WV3Si2C6 in P3m1, ordering with P3m1 symmetry, 8% of pairs unlike by MACE-MPA-0 (machine-learned potential) => energy per atom referenced to the P3m1-ordered phase with 0% unlike pairs -7.030 meV per atom
Ca2LaPt2PdSn3 in Amm2 by GGA-PBEsol (remark: without LO-TO splitting) => top zone-centre optical mode 200 cm-1
ZrInN2 in R-3m by r²SCAN => density of electronic states g(E) within roughly 0.4 eV on either side of the Fermi level 0.353 states/eV per atom, ΔE relative to the P4/mmm configuration 34.78 meV per atom
Al3K2 in I4/mmm by HISS+SOC => effective mass of electrons 0.24 m0